1. SnGeSiO6 (P312, No. 149): DFT (r2SCAN) G-modulus 144 GPa, Young's modulus 362 GPa